Computed values

With B2GP-PLYP-D3(BJ)//ωB97X-D3(BJ), we obtain for the gas-phase dissociation EtOH → CH3CHOH + H (parent molecule: ethanol) (remark: not checked against measurements) a bond dissociation energy at 0 K of 3.91 eV.
Calculations on the indium–vacancy pair in diamond cubic silicon (No. 227) (charge -2, spin 1/2, about C2h symmetry, nucleus: In with 6 Si at 2.81 to 2.83 Å, part of the defect, 2.83 Å from the atom with the most spin) with DD-PBE0 on HSE06 geometries (remark: the isotropic part lacks core polarization) yield an isotropic hyperfine coupling constant a_iso for ¹¹⁵In of -230 MHz and an axial component of the ¹¹⁵In hyperfine tensor, (A∥ − a_iso)/2 of 2.61 MHz.
With transition-state theory on HSE06-D3(BJ)//r²SCAN+rVV10, we obtain for the reaction O-[C3H9Si]* + AlEt3 → O-AlEt2* + [C3H9Si]Et (AlEt3 = triethylaluminium) at a full inhibitor layer of (dimethylamino)trimethylsilane (bound by SiMe3(NMe2) + H* → SiC3H9* + C2H7N; 2.8 per nm²), less one molecule per cell, on OH-terminated amorphous SiO2 (4.1 OH nm⁻²) (A = 1.45 nm², P = 10 Pa) (remark: not checked against measurements; one patch of a glass that a learned potential made; the slab has a lower form; with estimated vibrations) a log10 of the net rate per site in s⁻¹ at 150 °C, for this reaction in the absence of competing ones of -18.9, a log10 of the net rate per site in s⁻¹ at 250 °C, for this reaction in the absence of competing ones of -15.7 and a log10 of the net rate per site in s⁻¹ at 350 °C, for this reaction in the absence of competing ones of -13.5.
With r²SCAN+rVV10, we obtain for lanthanum-doped ZrO2, antipolar orthorhombic phase (Pbca), 6.25% of cation sites doped, 1.56% of oxygen sites vacant as compensation (zero pressure, one Zr30La2O63 SQS) (remark: not checked against measurements) an energy relative to the polar orthorhombic Pca2_1 phase of -6.1 meV per formula unit.